DFT results

Calculations on AuAg (space group I41/amd) with r²SCAN yield a lattice constant a of 4.123 Å, a cell parameter along the c axis of 8.186 Å, a calculated density of 14.55 g/cm³ and an average distance from each atom to its closest neighbor of 2.905 Å.
With SCAN+rVV10, we obtain for Ca3BAsO3 (space group P63/mmc) a CBM effective mass of 0.29 m_0.
Calculations on Ba3SiSe3SO (space group Cm) with PBEsol yield a polycrystalline transverse sound velocity of 1.806 km/s and a Debye temperature from elastic wave velocities of 196.3 K.
Calculations on B2NP (space group Pmc21) (ε_biax = -3.6% in the (100) plane) with r²SCAN yield a first-shell B bond distance (max.) of 1.672 Å and a relative change in the (100) interplanar spacing of 1.112 %.